Relaxed structures from a DFT study of interstitial O in amorphous In-Zn oxide (In:Zn = 2:1)

They can include metastable forms and reference structures, such as a clean host or a free molecule. Learned potentials proposed many of the starting structures, and made any amorphous part.

A periodic cell (In48O97Zn24, charge -1, net moment 1 μB), relaxed in r2SCAN:
169
Lattice="13.0218 0 0 0 13.0218 0 0 0 13.0218" pbc="T T T"
In 0.83 1.683 0.076
O 5.295 2.15 0.175
O 3.712 5.019 0.233
O 2.104 7.588 0.258
In 12.95 7.649 0.268
Zn 3.442 9.025 0.411
O 2.886 0.98 0.481
O 10.857 8.038 0.52
O 2.506 10.695 0.49
Zn 12.769 4.7 0.834
Zn 9.854 6.317 0.756
In 5.565 6.045 0.905
Zn 7.289 8.914 0.903
O 0.462 12.791 0.899
In 7.169 2.712 0.971
O 10.848 4.424 1.022
O 6.487 12.325 1.097
O 7.475 7.027 1.196
O 5.25 9.448 1.236
O 10.33 0.129 1.445
O 0.793 3.236 1.42
O 11.593 10.374 1.499
In 8.525 11.902 1.491
In 2.438 12.277 1.779
In 4.041 2.049 1.928
O 0.27 6.365 1.917
O 8.509 9.888 2.14
In 2.336 6.923 2.256
In 12.119 12.159 2.364
O 8.617 2.911 2.456
In 10.501 8.795 2.506
O 4.389 6.725 2.589
O 10.006 6.528 2.668
O 6.014 1.963 2.788
O 6.432 4.876 2.79
O 2.671 8.953 2.892
Zn 9.598 1.13 3.039
O 3.243 3.635 2.986
O 3.781 0.152 3.068
In 10.327 4.216 3.076
In 5.951 12.798 3.144
In 7.932 6.46 3.22
In 4.799 8.837 3.262
O 1.082 11.632 3.314
O 8.111 12.868 3.365
In 1.23 3.473 3.598
O 12.348 8.582 3.673
O 1.05 1.395 3.786
In 4.603 4.911 3.817
O 5.805 10.691 3.8
In 12.689 6.539 3.946
O 6.769 8.043 3.947
O 12.325 4.491 3.972
O 11.3 12.868 4.048
O 10.598 2.393 4.123
In 7.275 3.255 4.101
In 1.089 9.736 4.091
O 1.806 6.391 4.214
In 7.866 9.975 4.28
O 8.758 4.891 4.44
O 9.584 8.747 4.37
Zn 12.318 1.443 4.507
Zn 2.26 0.057 4.606
O 5.425 3.467 5.309
O 5.799 12.913 5.324
O 4.328 8.826 5.399
O 4.722 6.174 5.455
O 8.958 11.358 5.5
Zn 7.821 0.019 5.596
O 8.055 2.041 5.65
O 1.501 4.059 5.643
Zn 10.893 11.835 5.616
O 11.479 6.606 5.729
In 11.174 8.711 5.716
In 2.812 7.314 5.83
O 12.295 10.489 5.822
In 4.84 10.941 5.789
O 2.702 11.467 5.845
Zn 4.951 1.591 5.891
O 1.283 8.719 5.903
Zn 9.533 5.885 6.042
In 6.177 7.763 5.989
O 3.058 1.169 6.072
In 10.135 2.316 6.209
O 12.337 2.397 6.271
In 12.566 4.556 6.394
O 6.805 9.794 6.355
O 7.761 6.511 6.544
O 10.755 0.319 6.836
Zn 2.085 2.658 6.776
O 10.448 4.349 6.917
In 4.849 4.784 6.989
In 1.042 10.429 7.148
O 9.821 8.956 7.309
Zn 2.856 12.807 7.428
Zn 12.708 0.987 7.504
Zn 7.353 2.578 7.478
In 8.447 10.637 7.455
O 3.118 6.244 7.608
O 7.901 12.755 7.628
O 5.727 1.58 7.718
O 0.905 12.487 7.848
O 3.614 3.443 7.939
O 4.804 11.151 7.931
O 5.623 7.604 8.092
O 9.15 2.309 8.2
O 0.3 5.189 8.229
O 6.453 4.307 8.271
O 1.188 2.304 8.549
In 7.283 6.304 8.584
O 2.37 9.438 8.624
Zn 5.776 9.502 8.552
In 9.76 0.262 8.7
In 6.068 12.734 8.706
O 12.622 10.293 8.85
In 2.241 4.66 8.927
In 9.75 4.184 8.955
O 9.326 6.207 9.053
In 10.813 9.245 9.068
O 9.811 11.145 9.075
O 3.58 0.016 9.232
Zn 5.046 2.647 9.183
O 11.775 0.89 9.328
In 3.606 7.473 9.262
O 7.083 10.72 9.267
Zn 2.462 1.498 9.813
O 12.012 7.728 9.826
In 12.981 12.241 9.808
In 3.518 10.956 9.87
In 12.684 5.813 10.143
In 0.769 8.984 10.061
In 12.815 2.552 10.248
O 4.596 9.091 10.196
O 11.353 4.098 10.304
O 3.793 5.545 10.275
O 1.697 7.152 10.309
O 6.225 1.019 10.39
O 8.502 3.631 10.607
O 7.181 6.913 10.637
O 9.056 0.204 10.678
O 1.226 4.187 10.727
O 1.555 11.063 10.656
O 3.918 2.519 10.768
Zn 9.306 7.193 10.768
In 8.423 10.925 10.82
Zn 7.894 1.784 10.938
O 9.706 9.089 10.916
O 1.051 0.993 11.101
Zn 6.051 8.349 11.314
Zn 7.616 5.175 11.48
O 4.584 11.75 11.582
O 11.883 11.829 11.651
In 4.594 0.755 11.805
In 2.344 5.829 11.891
O 9.46 5.728 12.048
Zn 4.626 3.808 12.065
O 12.939 9.315 12.071
O 11.74 2.071 12.206
In 10.167 3.63 12.183
O 7.063 9.799 12.163
In 10.427 0.35 12.329
O 0.02 5.865 12.268
In 10.896 9.953 12.51
In 0.743 11.193 12.555
O 9.345 11.397 12.641
O 8.757 2.03 12.747
O 4.86 7.714 12.743
O 6.458 4.461 12.804
Zn 5.682 11.002 12.961

A periodic cell (In48O97Zn24, charge -1, net moment 1 μB), relaxed in HSE06:
169
Lattice="13.0218 0 0 0 13.0218 0 0 0 13.0218" pbc="T T T"
In 0.814 1.693 0.112
O 5.289 2.101 0.193
O 3.709 5.037 0.185
In 12.973 7.644 0.247
O 2.111 7.573 0.26
O 10.892 8.031 0.52
Zn 3.368 9.066 0.53
O 2.453 10.743 0.532
O 2.84 1.015 0.555
Zn 9.902 6.308 0.743
Zn 12.761 4.716 0.843
In 5.549 6.037 0.891
Zn 7.269 8.91 0.904
O 0.413 12.803 0.904
In 7.165 2.695 0.983
O 10.838 4.421 1.028
O 6.499 12.298 1.111
O 7.423 7.019 1.194
O 5.231 9.409 1.231
O 10.315 0.109 1.434
O 0.761 3.241 1.444
O 11.546 10.37 1.506
In 8.528 11.879 1.48
In 2.386 12.324 1.807
O 0.278 6.378 1.913
In 4.047 2.019 1.961
O 8.501 9.877 2.138
In 2.344 6.89 2.247
In 12.095 12.134 2.363
O 8.608 2.903 2.465
In 10.498 8.779 2.503
O 4.386 6.691 2.579
O 9.969 6.549 2.654
O 6.018 1.949 2.791
O 6.431 4.856 2.801
O 2.703 8.929 2.84
Zn 9.597 1.117 3.035
O 3.247 3.624 2.99
O 3.793 0.126 3.076
In 10.323 4.199 3.078
In 5.968 12.779 3.145
In 7.912 6.441 3.188
In 4.833 8.825 3.254
O 1.05 11.597 3.3
O 8.117 12.846 3.354
In 1.225 3.452 3.594
O 12.356 8.571 3.66
O 1.064 1.383 3.81
In 4.612 4.892 3.811
O 5.828 10.68 3.816
In 12.695 6.537 3.941
O 12.316 4.499 3.951
O 6.787 8.03 3.952
In 1.104 9.699 4.024
O 11.305 12.856 4.043
O 10.595 2.385 4.125
In 7.282 3.25 4.103
O 1.799 6.43 4.209
In 7.877 9.976 4.279
O 8.76 4.893 4.417
O 9.606 8.787 4.364
Zn 12.317 1.425 4.515
Zn 2.313 0.077 4.636
O 5.438 3.473 5.314
O 5.807 12.917 5.321
O 4.722 6.176 5.43
O 4.352 8.826 5.372
O 8.946 11.352 5.512
Zn 7.822 0.016 5.604
O 1.468 4.058 5.619
Zn 10.888 11.836 5.622
O 8.062 2.049 5.652
O 11.481 6.611 5.713
In 11.161 8.705 5.72
In 2.827 7.346 5.795
In 4.856 10.944 5.787
Zn 4.967 1.591 5.917
O 1.335 8.78 5.858
O 12.26 10.466 5.867
O 2.742 11.493 5.853
Zn 9.519 5.865 6.037
In 6.193 7.762 5.986
O 3.074 1.193 6.108
In 10.141 2.313 6.211
O 12.334 2.397 6.27
In 12.553 4.552 6.386
O 6.81 9.784 6.367
O 7.741 6.485 6.554
O 10.753 0.329 6.841
Zn 2.073 2.678 6.777
O 10.45 4.344 6.918
In 4.849 4.816 6.962
In 1.033 10.439 7.126
O 9.821 8.954 7.322
Zn 2.862 12.809 7.447
Zn 12.72 1.006 7.526
Zn 7.363 2.565 7.482
In 8.454 10.633 7.459
O 3.105 6.307 7.57
O 7.912 12.756 7.64
O 5.731 1.59 7.763
O 0.901 12.471 7.84
O 3.588 3.514 7.911
O 4.825 11.184 7.927
O 5.628 7.608 8.076
O 9.161 2.313 8.2
O 0.287 5.21 8.208
O 6.408 4.314 8.274
Zn 5.779 9.518 8.527
O 1.188 2.29 8.554
In 7.26 6.298 8.589
O 2.354 9.471 8.627
In 9.775 0.259 8.7
In 6.092 12.732 8.708
In 2.229 4.739 8.889
O 12.618 10.287 8.853
In 9.759 4.176 8.965
Zn 5.024 2.758 9.132
O 9.291 6.177 9.056
In 10.815 9.244 9.067
O 9.815 11.143 9.073
In 3.582 7.522 9.226
O 3.563 0.008 9.263
O 11.798 0.882 9.338
O 7.112 10.702 9.263
Zn 2.469 1.515 9.841
O 12.013 7.728 9.823
In 12.968 12.22 9.788
In 3.508 10.967 9.885
In 12.684 5.819 10.135
In 0.756 9.001 10.064
O 3.765 5.61 10.213
O 4.597 9.108 10.163
In 12.828 2.559 10.254
O 11.366 4.096 10.297
O 1.69 7.189 10.303
O 6.301 0.879 10.441
O 8.509 3.615 10.608
O 7.163 6.892 10.636
O 9.123 0.211 10.682
O 1.237 4.225 10.681
O 1.539 11.082 10.657
O 3.997 2.503 10.752
Zn 9.282 7.179 10.764
In 8.438 10.91 10.816
Zn 7.926 1.758 10.947
O 9.72 9.078 10.913
O 1.061 1.06 11.143
Zn 6.044 8.361 11.294
Zn 7.612 5.154 11.496
O 4.524 11.739 11.631
O 11.891 11.826 11.645
In 4.66 0.732 11.771
In 2.355 5.849 11.847
O 9.454 5.711 12.05
Zn 4.625 3.746 12.129
O 12.947 9.328 12.085
O 11.723 2.079 12.208
In 10.159 3.618 12.188
O 7.06 9.798 12.157
In 10.454 0.338 12.332
O 0.031 5.863 12.259
In 10.902 9.941 12.512
In 0.736 11.221 12.549
O 9.353 11.38 12.629
O 8.746 2.044 12.762
O 6.453 4.436 12.829
O 4.854 7.73 12.751
Zn 5.675 10.986 12.971

A periodic cell (In48O97Zn24, charge -2), relaxed in r2SCAN:
169
Lattice="13.0218 0 0 0 13.0218 0 0 0 13.0218" pbc="T T T"
In 0.843 1.668 0.065
O 5.318 2.072 0.196
In 12.953 7.593 0.194
O 3.743 4.937 0.273
O 2.089 7.642 0.282
Zn 3.578 9.012 0.364
O 2.894 0.968 0.486
O 10.863 8.064 0.536
O 2.503 10.632 0.519
Zn 10.03 6.272 0.728
Zn 12.792 4.658 0.764
In 5.558 6.064 0.879
Zn 7.205 8.952 0.945
O 0.484 12.772 0.888
In 7.189 2.678 0.979
O 10.84 4.366 1.048
O 6.521 12.365 1.107
O 7.4 7.065 1.195
O 5.239 9.527 1.299
O 10.333 0.134 1.445
O 0.774 3.208 1.426
O 11.588 10.397 1.507
In 8.541 11.903 1.499
In 2.46 12.242 1.772
In 4.04 2.023 1.945
O 0.275 6.342 1.874
O 8.501 9.896 2.15
In 2.304 6.983 2.274
In 12.133 12.181 2.357
O 8.606 2.88 2.484
In 10.49 8.807 2.499
O 4.364 6.747 2.564
O 10.021 6.532 2.652
O 6.008 1.964 2.808
O 6.431 4.884 2.801
O 3.243 3.609 3
O 2.648 8.956 3.006
O 3.787 0.127 3.072
Zn 9.605 1.116 3.062
In 10.316 4.189 3.08
In 7.935 6.469 3.174
In 5.968 12.802 3.16
In 4.8 8.887 3.256
O 1.083 11.652 3.315
O 8.126 12.857 3.39
In 1.222 3.48 3.59
O 12.337 8.572 3.664
O 1.049 1.401 3.804
In 4.588 4.927 3.785
In 12.64 6.519 3.889
O 6.781 8.055 3.94
O 5.84 10.72 3.86
O 12.309 4.475 3.968
O 11.306 12.875 4.045
O 10.593 2.383 4.147
In 7.258 3.273 4.113
In 1.036 9.766 4.113
O 1.764 6.363 4.196
In 7.878 9.982 4.292
O 8.754 4.906 4.421
O 9.593 8.756 4.375
Zn 12.321 1.45 4.531
Zn 2.265 0.068 4.613
O 5.402 3.488 5.317
O 5.801 12.947 5.344
O 4.713 6.192 5.42
O 4.345 8.844 5.406
O 8.966 11.361 5.514
Zn 7.823 0.028 5.607
O 1.487 4.054 5.634
Zn 10.896 11.84 5.61
O 8.046 2.057 5.658
O 11.474 6.595 5.71
In 2.797 7.344 5.75
In 11.191 8.702 5.712
O 12.304 10.497 5.79
In 4.843 10.961 5.798
Zn 4.948 1.616 5.909
O 1.257 8.727 5.913
O 2.704 11.48 5.852
Zn 9.525 5.885 6.031
In 6.189 7.758 5.967
O 3.059 1.181 6.088
In 10.133 2.316 6.227
O 12.327 2.405 6.292
In 12.566 4.573 6.404
O 6.82 9.782 6.399
O 7.756 6.497 6.552
O 10.762 0.312 6.843
Zn 2.074 2.677 6.789
O 10.436 4.356 6.914
In 4.793 4.819 6.975
In 1.037 10.44 7.147
O 9.855 8.962 7.31
Zn 2.864 12.821 7.445
Zn 12.725 0.992 7.521
Zn 7.345 2.586 7.481
O 3.063 6.271 7.529
In 8.473 10.636 7.467
O 7.911 12.76 7.631
O 5.714 1.603 7.752
O 4.81 11.178 7.928
O 0.918 12.477 7.858
O 3.572 3.482 7.953
O 5.622 7.608 8.056
O 9.143 2.302 8.202
O 0.296 5.199 8.242
O 6.407 4.307 8.257
O 1.183 2.25 8.532
Zn 5.812 9.52 8.512
In 7.259 6.292 8.591
O 2.374 9.434 8.599
In 9.773 0.25 8.711
In 6.08 12.75 8.709
In 9.725 4.19 8.949
O 12.631 10.302 8.853
In 2.231 4.719 8.987
O 9.308 6.215 9.061
In 3.604 7.559 9.098
In 10.835 9.219 9.083
O 9.818 11.125 9.097
Zn 5.046 2.751 9.169
O 3.586 0.016 9.261
O 11.781 0.87 9.339
O 7.094 10.734 9.265
O 12.094 7.705 9.741
Zn 2.474 1.52 9.813
In 13.006 12.24 9.829
In 3.536 10.96 9.881
In 0.788 8.969 10.047
O 3.907 5.608 10.084
O 4.613 9.115 10.134
In 12.82 2.548 10.239
In 12.7 5.77 10.202
O 11.311 4.047 10.278
O 6.256 0.952 10.427
O 1.782 7.171 10.381
O 8.455 3.628 10.585
O 7.164 6.895 10.637
O 9.076 0.202 10.684
O 1.153 4.178 10.721
O 1.572 11.034 10.664
O 3.956 2.521 10.764
Zn 9.257 7.17 10.8
In 8.409 10.89 10.837
Zn 7.905 1.776 10.937
O 9.718 9.057 10.919
O 1.07 0.975 11.092
Zn 5.991 8.313 11.326
Zn 7.577 5.151 11.492
O 4.556 11.721 11.628
O 11.899 11.818 11.667
In 4.603 0.723 11.781
In 2.989 6.255 11.881
O 12.925 9.293 12.044
O 9.404 5.701 12.078
O 11.76 2.061 12.209
In 10.181 3.64 12.167
Zn 4.643 3.69 12.167
O 7.019 9.776 12.161
In 10.441 0.351 12.326
O 12.533 5.846 12.275
O 4.678 7.491 12.514
In 10.9 9.952 12.516
In 0.757 11.144 12.57
O 9.342 11.386 12.64
O 8.78 2.036 12.739
O 6.466 4.415 12.84
Zn 5.679 11.016 13.017

A periodic cell (In48O97Zn24, charge -2), relaxed in HSE06:
169
Lattice="13.0218 0 0 0 13.0218 0 0 0 13.0218" pbc="T T T"
In 0.831 1.664 0.096
O 5.304 2.048 0.207
O 3.731 4.961 0.23
In 12.969 7.587 0.183
O 2.093 7.64 0.289
Zn 3.554 9.031 0.404
O 2.856 0.985 0.548
O 10.892 8.058 0.537
O 2.471 10.651 0.55
Zn 10.056 6.269 0.713
Zn 12.781 4.67 0.788
In 5.529 6.069 0.857
O 0.452 12.767 0.89
In 7.175 2.682 0.985
Zn 7.191 8.953 0.95
O 10.829 4.366 1.053
O 6.538 12.346 1.119
O 7.347 7.061 1.192
O 5.228 9.529 1.315
O 10.322 0.119 1.43
O 0.754 3.206 1.438
O 11.54 10.391 1.52
In 8.55 11.884 1.49
In 2.427 12.261 1.789
O 0.285 6.358 1.878
In 4.042 1.997 1.97
O 8.495 9.889 2.151
In 2.309 6.98 2.274
In 12.116 12.157 2.355
O 8.592 2.881 2.486
In 10.488 8.785 2.499
O 9.966 6.553 2.631
O 4.359 6.727 2.555
O 6.008 1.952 2.806
O 6.424 4.867 2.81
Zn 9.6 1.115 3.048
O 3.245 3.598 3.002
O 2.669 8.941 3.004
O 3.797 0.102 3.075
In 10.307 4.184 3.081
In 7.905 6.452 3.145
In 5.985 12.79 3.16
In 4.818 8.884 3.262
O 1.06 11.623 3.302
O 8.133 12.842 3.379
In 1.216 3.46 3.584
O 12.343 8.556 3.663
O 1.055 1.394 3.828
In 4.589 4.917 3.777
O 12.302 4.483 3.938
In 12.667 6.514 3.9
O 6.792 8.048 3.944
O 5.857 10.715 3.876
O 11.311 12.867 4.035
O 10.584 2.382 4.146
In 7.258 3.269 4.112
In 1.038 9.745 4.081
O 1.771 6.393 4.201
In 7.887 9.981 4.291
O 8.75 4.909 4.402
O 9.613 8.792 4.372
Zn 12.313 1.441 4.535
Zn 2.307 0.085 4.631
O 5.408 3.494 5.319
O 5.809 12.951 5.339
O 4.713 6.196 5.398
O 4.368 8.849 5.398
O 8.958 11.354 5.524
Zn 7.825 0.024 5.612
O 1.448 4.05 5.615
Zn 10.894 11.841 5.607
O 8.048 2.065 5.657
O 11.48 6.597 5.697
In 2.814 7.375 5.728
In 11.184 8.695 5.712
O 12.287 10.476 5.814
In 4.856 10.97 5.799
Zn 4.961 1.617 5.931
O 1.299 8.771 5.891
O 2.737 11.501 5.859
Zn 9.513 5.866 6.023
In 6.203 7.762 5.965
O 3.071 1.203 6.115
In 10.133 2.313 6.226
O 12.316 2.405 6.294
In 12.552 4.567 6.405
O 6.832 9.773 6.408
O 7.747 6.493 6.559
O 10.758 0.318 6.845
Zn 2.059 2.692 6.791
O 10.434 4.349 6.916
In 4.787 4.848 6.948
In 1.031 10.446 7.139
O 9.871 8.963 7.322
Zn 12.728 1.001 7.538
Zn 7.35 2.582 7.481
O 3.061 6.322 7.505
In 8.485 10.631 7.47
Zn 2.862 12.825 7.456
O 7.925 12.757 7.641
O 5.72 1.61 7.793
O 3.544 3.547 7.93
O 4.836 11.207 7.923
O 0.912 12.461 7.854
O 5.625 7.61 8.044
O 9.151 2.302 8.196
O 6.373 4.326 8.242
O 0.282 5.223 8.225
O 1.182 2.231 8.535
Zn 5.819 9.534 8.491
In 7.245 6.29 8.588
O 2.364 9.462 8.602
In 9.787 0.246 8.711
In 6.108 12.744 8.709
O 12.633 10.294 8.86
In 9.726 4.176 8.957
In 2.215 4.786 8.964
Zn 5.01 2.835 9.119
O 9.281 6.183 9.06
In 3.599 7.594 9.076
In 10.844 9.217 9.086
O 9.825 11.122 9.096
O 3.569 0.004 9.282
O 11.801 0.858 9.348
O 7.127 10.711 9.261
O 12.103 7.702 9.745
Zn 2.474 1.524 9.837
In 13.002 12.223 9.82
In 3.532 10.969 9.892
In 0.784 8.978 10.05
O 3.888 5.647 10.052
O 4.616 9.134 10.106
In 12.826 2.546 10.247
In 12.681 5.761 10.198
O 11.309 4.036 10.278
O 1.803 7.212 10.377
O 6.329 0.811 10.478
O 8.448 3.613 10.577
O 7.154 6.879 10.63
O 9.143 0.217 10.687
O 4.018 2.498 10.748
O 1.143 4.193 10.67
O 1.565 11.044 10.666
Zn 9.24 7.155 10.792
In 8.426 10.866 10.833
Zn 7.931 1.752 10.947
O 9.734 9.045 10.917
O 1.071 1.016 11.126
Zn 5.987 8.318 11.313
Zn 7.577 5.132 11.502
O 4.504 11.719 11.67
O 11.912 11.809 11.666
In 4.661 0.708 11.759
In 3.01 6.3 11.858
O 9.403 5.684 12.074
O 12.933 9.298 12.057
O 11.745 2.062 12.214
In 10.171 3.624 12.175
Zn 4.627 3.665 12.193
O 7.018 9.776 12.158
In 10.47 0.334 12.325
O 12.556 5.845 12.271
O 4.673 7.514 12.51
In 10.909 9.941 12.522
In 0.761 11.154 12.564
O 9.35 11.368 12.626
O 8.762 2.058 12.755
O 6.451 4.409 12.854
Zn 5.684 11.016 13.018
